Computed values

Task: estimate the DFT (r2SCAN) result for Ta$_{5}$HfC$_{6}$ (C2/m, monoclinic).
Answer: ΔE_F* (r2SCAN) -1.872 eV

Task: estimate the DFT (r2SCAN) result for the (001) surface plane of Fe$_{2}$TbB$_{2}$ (I4/mmm, tetragonal).
Answer: ΔE_F* (r2SCAN) -2.999 eV

Q: What does DFT (r2SCAN) give for the (110) surface plane of Mo$_{4}$W$_{5}$ (I4/mmm, tetragonal)?
A: The ΔE_F* (r2SCAN) is -1.444 eV.

Q: What does DFT (r2SCAN) give for the (150) surface plane of ZnZr$_{2}$N (Cmcm, orthorhombic)?
A: The ΔE_F* (r2SCAN) is -2.40 eV.

Task: estimate the DFT (r2SCAN) result for the (112) surface plane of Al$_{2}$HfGe (I-4m2, tetragonal) (slab: large).
Answer: ΔE_F* (r2SCAN) -2.246 eV

Task: estimate the DFT (r2SCAN) result for the (101) surface plane of SnCuZr (Pnma, orthorhombic).
Answer: ΔE_F* (r2SCAN) -2.28 eV

Q: What does DFT (r2SCAN) give for the (001) surface of Sc2TiN3 (Immm) (slab: large)?
A: The ΔE_F* (r2SCAN) is -1.811 eV.

Task: estimate the DFT (r2SCAN) result for the (0001) surface plane of GaCu$_{3}$Nb$_{2}$ (P6$_{3}$/mmc, hexagonal).
Answer: ΔE_F* (r2SCAN) -1.903 eV

Task: estimate the DFT (r2SCAN) result for the (110) surface plane of Zn$_{8}$Co$_{4}$Sc (I4/mmm, tetragonal) (slab: large).
Answer: ΔE_F* (r2SCAN) -1.515 eV

Q: What does DFT (r2SCAN) give for the (102) surface plane of Ir$_{3}$Co (P4/mmm, tetragonal) (slab: large)?
A: The ΔE_F* (r2SCAN) is -0.221 eV.

Task: estimate the DFT (r2SCAN) result for the (111) surface plane of NiFe (Fd-3m, cubic).
Answer: ΔE_F* (r2SCAN) -1.266 eV

Task: estimate the DFT (r2SCAN) result for the (001) surface plane of CrNi$_{2}$S$_{4}$ (Imma, orthorhombic).
Answer: ΔE_F* (r2SCAN) 0.404 eV

Q: What does DFT (r2SCAN) give for the (201) surface of TaNb3C4 (Cmmm)?
A: The ΔE_F* (r2SCAN) is -1.567 eV.

Q: What does DFT (r2SCAN) give for Ta$_{5}$N$_{6}$ (P6$_{3}$/mcm, hexagonal)?
A: The ΔE_F* (r2SCAN) is -2.821 eV.

Q: What does DFT (r2SCAN) give for the (101) surface plane of Co$_{11}$TiSm (Imm2, orthorhombic) (slab: large)?
A: The ΔE_F* (r2SCAN) is -2.064 eV.

Q: What does DFT (r2SCAN) give for NiNb$_{3}$Si$_{3}$ (C2/m, monoclinic)?
A: The ΔE_F* (r2SCAN) is -1.459 eV.

Task: estimate the DFT (r2SCAN) result for the (100) surface of Ti8ON4 (P-4m2).
Answer: ΔE_F* (r2SCAN) -2.816 eV

Task: estimate the DFT (r2SCAN) result for the (102) surface plane of NbZr (P4/nmm, tetragonal) (slab: large).
Answer: ΔE_F* (r2SCAN) -2.984 eV

Task: estimate the DFT (r2SCAN) result for the (130) surface plane of IrZrHf$_{2}$N (Cmcm, orthorhombic).
Answer: ΔE_F* (r2SCAN) -2.913 eV

Q: What does DFT (r2SCAN) give for the (10-10) surface plane of SnTi$_{2}$C MAX phase (P6$_{3}$/mmc, hexagonal) (slab: large)?
A: The ΔE_F* (r2SCAN) is -1.78 eV.